The reaction O-AlMe2* + tBuOH → O-AlMe(OtBu)* + CH4 (co-reactant's ligand exchange; following O-H* + AlMe3 → O-AlMe2* + CH4; the grafted Al is bonded to one O and one OH of the surface) on α-cristobalite SiO2(101) with 4.9 single silanols per nm² (1.63 nm² cell) was studied in transition-state theory on HSE06-D3(BJ)//r²SCAN+rVV10 (remark: r2SCAN+rVV10 missed its lab check on barriers), where its log10 of the rate constant of crossing the barrier in s⁻¹ (from the adsorbed state, 100 °C) equals 2.1, its log10 of the rate constant of crossing the barrier in s⁻¹ (from the adsorbed state, 200 °C) equals 4.3, its log10 of the rate constant of crossing the barrier in s⁻¹ (from the adsorbed state, 300 °C) equals 5.7 and its log10 of the rate constant of crossing the barrier in s⁻¹ (from the adsorbed state, 400 °C) equals 6.8.

adsorbed MoOCl$_{4}$ on Mo(110) with preadsorbed CO at 10.7 per nm² (surface cell area 1.12 nm²) was studied in rev-vdW-DF2 (remark: this method missed its lab check on clean surfaces; a pose with a barely broken bond is lower; an adsorbed state may be short-lived; it may split as it lands), where its adsorption energy (negative if bound) equals -0.34 eV.

Within r²SCAN+rVV10 on rev-vdW-DF2 geometries, an ordered monolayer of the phosphonic acid C18H39O3P (R-PO(OH)2 → RPO3H* + H*, R = octadecyl, H* on a surface anion) on bare (10$\bar{1}$0) surface of AlN (coverage 2.59 molecules nm⁻², 2 per surface cell) (remark: not checked against measurements; protons moved, so the layer isn't quite the equation's product) is found to have a reaction energy per molecule (from the uncoated surface and the gas, negative if favourable) of -8.18 eV.

Within HSE06, substitutional gallium (Ga_Hf) near the interface in an amorphous HfO$_{2}$-on-In$_{3}$GaZn$_{2}$O$_{8}$ stack, both layers amorphous (a-HfO$_{2}$ side, 2.0 Å from interface 2, site with 7 O nearest neighbors) (remark: one site in one model; involves a charge at which the stack's own anions bond to each other; this method missed its lab check; includes rebonding) is found to have a mass-weighted displacement ΔQ between the charge states (+1/-1) of 15.1 amu^½ Å.

Sn_1/α-Al$_{2}$O$_{3}$(0001) (adatom on the bare support) was studied in transition-state theory on PBEsol with r²SCAN+rVV10's prefactor (remark: the same calculation in r2SCAN+rVV10 missed its lab check on barriers), where its rate per path of hopping in the easiest direction (25 °C) equals 480000 s⁻¹, its rate per path of hopping in the easiest direction (100 °C) equals 9.6e+06 s⁻¹, its rate per path of hopping in the easiest direction (250 °C) equals 2.9e+08 s⁻¹ and its rate per path of hopping in the easiest direction (400 °C) equals 1.9e+09 s⁻¹.

Within r²SCAN, the sulfur-hydrogen pair (S$_{C}$–H$_{i}$) in 4H-SiC (4H polytype, charge +1, on the C site with 4 Si at 1.89 Å, atom: C with 4 Si at 1.85 to 1.90 Å, 3.1 Å from the defect) is found to have a Bader charge of C (ground state) of -2.72 e and a change in the Bader charge of C (from the perfect crystal) of 0.01 e.

interstitial O near the interface of SiO2 on the polar faces of 4H-SiC (0.6 Å into the amorphous SiO2 from interface 2, the C face, (000-1), of 4H-SiC against SiO2, bonded to 2 Si at charge 0, bonded to 2 Si at charge -2) was studied in HSE06 (remark: one site in one model; a metastable level; includes a wider rearrangement of the stack; its rebonding leaves an atom further out short of a bond; the defect moves or rebonds away from this site; this method missed its lab check), where its transition level above valence band of 4H-SiC (0/-1) equals 3.07 eV, its transition level below conduction band of 4H-SiC (0/-1) equals 0.07 eV, its transition level above valence band of amorphous SiO2 (0/-1) equals 5.29 eV and its transition level below conduction band of amorphous SiO2 (0/-1) equals 2.18 eV.

The etch step (*Ge)GeH3 → *GeH + GeH2(g) (GeH2 leaving; once the site has reacted with 2 H2) on Si0.5Ge0.5(100)-(2×1), with one H on each dimer atom (1.22 nm² cell) was studied in r²SCAN+rVV10 (remark: its k-points omit Γ, so the gap may be too wide; one random arrangement of the alloy; the saddle covers only part of the step), where its calculated gap of the thin slab with its surface states (at the transition state) equals 1.79 eV.

Within r²SCAN on HSE06 geometries, a mercury substitutional on magnesium (Hg$_{Mg}$) in periclase (MgO) (charge +1, spin 1/2, about D4h symmetry, nucleus: Hg with 6 O at 2.17 to 2.29 Å, part of the defect and with the most spin) (remark: the isotropic part lacks core polarization) is found to have an isotropic ¹⁹⁹Hg hyperfine coupling a of -1289 MHz and an axial ¹⁹⁹Hg hyperfine coupling b (A∥ = a + 2b) of -134 MHz.

CH3CH2I adsorbed on Ru(0001) precovered with 1.9 chd per nm² (1.59 nm² cell, chd: 1,3-cyclohexadiene) was studied in optB88-vdW//rev-vdW-DF2 (remark: the same calculation in rev-vdW-DF2 missed its lab check on clean surfaces; the clean surface's cell may differ in width), where its change in adsorption energy from the clean surface (positive if weaker) equals 0.05 eV.

An ordered monolayer of the phosphonic acid C12H24F3O3P (R-PO(OH)2 → RPO3H* + ½ H2, R = 12,12,12-trifluorododecyl) on clean Ir(111) (coverage 4.49 molecules nm⁻², 2 per surface cell) was studied in r²SCAN+rVV10 on rev-vdW-DF2 geometries (remark: not checked against measurements), where its work function of the uncoated surface equals 5.64 eV.

Within RPBE//rev-vdW-DF2, the cleavage of CHNH* into HCN* and H* on the Al/Cu-terminated (101) surface of θ-phase CuAl$_{2}$ is found to have an activation barrier from the adsorbed reactant of 1.38 eV.